Calculated properties

crystal; case; method; remark; optical effective mass (undoped host with as many holes in rigid bands) [m_e]; unscreened plasma energy (undoped host with as many holes in rigid bands) [eV]
4H-SiC (P63mc) with B on 1.56% of the Si sites (7.6×10²⁰ cm⁻³); periodic array of neutral dopants, site beside 4 C (hexagonal), at the undoped r2SCAN lattice, site symmetry 3m, no spin-orbit coupling; LAK on r²SCAN geometries; "the same calculation in HSE06 missed its lab check; another form is close in energy, and other methods may prefer it"; 1.09; 0.978
Si3Ge (P-4m2) with Al on 2.08% of the Si sites (7.5×10²⁰ cm⁻³); ordered alloy, periodic array of neutral dopants, site beside 2 Si and 2 Ge, at the undoped r2SCAN lattice, site symmetry mm2, no spin-orbit coupling; DFT-r2SCAN; "the same calculation in HSE06 missed its lab check; another form is close in energy, and other methods may prefer it"; 0.344; 1.74